Within r²SCAN, an O atom (neighbours Zn at 1.91 Å (which has 3 O), In at 2.11 Å (6 O), Zn at 2.13 Å (4 O), Zn at 2.18 Å (4 O); 2.73 Å from the defect) at an O vacancy (charge +2; the missing O was bonded to 4 Zn; nearest metals Zn at 1.5 Å, Zn at 1.9 Å, Zn at 2.8 Å, Zn at 2.9 Å and Zn at 3.0 Å) in a-InZnO (In:Zn = 1:3) (remark: not checked against measurements; a learned potential made the glass; includes a lasting rearrangement of the glass; without the cell's charged background, about 0.2 eV higher per unit of positive charge; with the core hole its sign may differ) is found to have an initial-state ΔBE(O 1s) vs. the O mean in the defect-free film of 0.60 eV and an O 1s binding energy shift without final-state effects, relative to the same atom in the absence of the defect of 0.75 eV.